Calculated properties

At the r2SCAN+rVV10//rev-vdW-DF2 level, an adlayer of Cp on Al-terminated θ-CuAl2(001) (supercell area of 1.83 nm²) (remark: not checked against measurements; the surface itself rearranges) shows an E$_{f}$ per adsorbate at 4.4 nm⁻² (average, referenced to CH$_{4}$(g) and H$_{2}$(g)) of 6.22 eV, an E$_{f}$ per adsorbate at 4.9 nm⁻² (average, referenced to CH$_{4}$(g) and H$_{2}$(g)) of 6.47 eV and an E$_{f}$ per adsorbate at 5.5 nm⁻² (average, referenced to CH$_{4}$(g) and H$_{2}$(g)) of 6.74 eV.
According to r2SCAN+rVV10//rev-vdW-DF2, an adlayer of atomic P on Ir(111) (1.03 nm² cell) has an E$_{f}$ per adsorbate at 13.6 nm⁻² (average, referenced to PH$_{3}$(g) and H$_{2}$(g)) of -1.28 eV, an E$_{f}$ per adsorbate at 15.5 nm⁻² (average, referenced to PH$_{3}$(g) and H$_{2}$(g)) of -1.02 eV and an E$_{f}$ per adsorbate at 17.4 nm⁻² (average, referenced to PH$_{3}$(g) and H$_{2}$(g)) of -0.83 eV.
At the rev-vdW-DF2 level, an adlayer of NH on Si-terminated TaSi2(10-12) (1.53 nm² cell) (remark: not checked against measurements) shows an E$_{f}$ per adsorbate at 0.7 nm⁻² (average, referenced to NH$_{3}$(g) and H$_{2}$(g)) of -1.12 eV.
According to r2SCAN+rVV10//rev-vdW-DF2, SiH$_{3}$ adlayer on Si-terminated C54-TiSi$_{2}$(111) (supercell area of 1.36 nm²) (remark: not checked against measurements; lies above a mixture of thinner and denser layers in rev-vdW-DF2) has an E$_{f}$ per adsorbate at 5.9 nm⁻² (average, referenced to SiH$_{4}$(g) and H$_{2}$(g)) of -0.31 eV.
At the optB88-vdW//rev-vdW-DF2 level, the (112) facet of tetragonal WSi$_{2}$, Si-terminated, with adsorbed CH$_{3}$O (supercell area of 1.24 nm²) (remark: not checked against measurements; the surface itself rearranges; may be far too high, as forms that rebuild the surface were set aside) shows an adlayer formation energy per adsorbate at 11.3 nm⁻², from CH$_{4}$(g), H$_{2}$O(g) and H$_{2}$(g) of 0.25 eV.
According to rev-vdW-DF2, CH$_{3}$O-covered N/Ti-terminated TiN(100) (supercell area of 1.07 nm²) (remark: not checked against measurements) has an adlayer formation energy per adsorbate at 0.9 nm⁻², from CH$_{4}$(g), H$_{2}$O(g) and H$_{2}$(g) of -0.02 eV, an adlayer formation energy per adsorbate at 1.9 nm⁻², from CH$_{4}$(g), H$_{2}$O(g) and H$_{2}$(g) of -0.05 eV, an adlayer formation energy per adsorbate at 3.7 nm⁻², from CH$_{4}$(g), H$_{2}$O(g) and H$_{2}$(g) of -0.08 eV, an adlayer formation energy per adsorbate at 5.6 nm⁻², from CH$_{4}$(g), H$_{2}$O(g) and H$_{2}$(g) of -0.08 eV, an adlayer formation energy per adsorbate at 6.5 nm⁻², from CH$_{4}$(g), H$_{2}$O(g) and H$_{2}$(g) of -0.08 eV and an adlayer formation energy per adsorbate at 8.4 nm⁻², from CH$_{4}$(g), H$_{2}$O(g) and H$_{2}$(g) of -0.02 eV.
According to rev-vdW-DF2, CHC/Mo(110) (supercell area of 1.12 nm²) has an E$_{f}$ per adsorbate at 0.9 nm⁻² (average, referenced to CH$_{4}$(g) and H$_{2}$(g)) of 1.04 eV, an E$_{f}$ per adsorbate at 1.8 nm⁻² (average, referenced to CH$_{4}$(g) and H$_{2}$(g)) of 1.01 eV, an E$_{f}$ per adsorbate at 2.7 nm⁻² (average, referenced to CH$_{4}$(g) and H$_{2}$(g)) of 1.02 eV, an E$_{f}$ per adsorbate at 3.6 nm⁻² (average, referenced to CH$_{4}$(g) and H$_{2}$(g)) of 1.02 eV, an E$_{f}$ per adsorbate at 4.5 nm⁻² (average, referenced to CH$_{4}$(g) and H$_{2}$(g)) of 1.17 eV and an E$_{f}$ per adsorbate at 5.3 nm⁻² (average, referenced to CH$_{4}$(g) and H$_{2}$(g)) of 1.28 eV.
At the RPBE//rev-vdW-DF2 level, CHC/Al$_{3}$Ti(110) adlayer system with Al termination (supercell area of 1.4 nm²) (remark: not checked against measurements; the surface itself rearranges; lies above a mixture of thinner and denser layers in rev-vdW-DF2) shows an E$_{f}$ per adsorbate at 2.9 nm⁻² (average, referenced to CH$_{4}$(g) and H$_{2}$(g)) of 3.72 eV.
According to optB88-vdW//rev-vdW-DF2, an atomic P overlayer on Si-terminated IrSi(011), with axes b < a < c (supercell area of 1.57 nm²) (remark: not checked against measurements) has an E$_{f}$ per adsorbate at 0.6 nm⁻² (average, referenced to PH$_{3}$(g) and H$_{2}$(g)) of -0.64 eV, an E$_{f}$ per adsorbate at 5.1 nm⁻² (average, referenced to PH$_{3}$(g) and H$_{2}$(g)) of -0.85 eV, an E$_{f}$ per adsorbate at 7.6 nm⁻² (average, referenced to PH$_{3}$(g) and H$_{2}$(g)) of -0.85 eV, an E$_{f}$ per adsorbate at 10.2 nm⁻² (average, referenced to PH$_{3}$(g) and H$_{2}$(g)) of -0.85 eV, an E$_{f}$ per adsorbate at 10.8 nm⁻² (average, referenced to PH$_{3}$(g) and H$_{2}$(g)) of -0.81 eV and an E$_{f}$ per adsorbate at 15.3 nm⁻² (average, referenced to PH$_{3}$(g) and H$_{2}$(g)) of -0.58 eV.
At the r2SCAN+rVV10//rev-vdW-DF2 level, B adlayer on the Ni(111) surface (supercell area of 0.85 nm²) (remark: not checked against measurements; the surface itself rearranges; lies above a mixture of thinner and denser layers in rev-vdW-DF2) shows an E$_{f}$ per adsorbate at 4.7 nm⁻² (average, referenced to BH$_{3}$(g) and H$_{2}$(g)) of -1.14 eV.
At the r2SCAN+rVV10//rev-vdW-DF2 level, an adlayer of CN on Si/Ti-terminated Ti5Si3(0001) (1.44 nm² cell) (remark: not checked against measurements; the surface itself rearranges; at best metastable in rev-vdW-DF2; run without spin, with rev-vdW-DF2's change with spin added; the program warned about an electronic state) shows an adlayer formation energy per adsorbate at 9.7 nm⁻², from CH$_{4}$(g), NH$_{3}$(g) and H$_{2}$(g) of 2.30 eV.
According to r2SCAN+rVV10//rev-vdW-DF2, Al(CH$_{3}$)/Ru(10-15) (supercell area of 1.35 nm²) (remark: not checked against measurements) has an adlayer formation energy per adsorbate at 0.7/nm², with bulk Al, gaseous CH$_{4}$ and gaseous H$_{2}$ as reference states of -1.80 eV, an adlayer formation energy per adsorbate at 3.0/nm², with bulk Al, gaseous CH$_{4}$ and gaseous H$_{2}$ as reference states of -1.68 eV, an adlayer formation energy per adsorbate at 4.4/nm², with bulk Al, gaseous CH$_{4}$ and gaseous H$_{2}$ as reference states of -1.64 eV, an adlayer formation energy per adsorbate at 8.9/nm², with bulk Al, gaseous CH$_{4}$ and gaseous H$_{2}$ as reference states of -1.34 eV and an adlayer formation energy per adsorbate at 11.8/nm², with bulk Al, gaseous CH$_{4}$ and gaseous H$_{2}$ as reference states of -0.98 eV.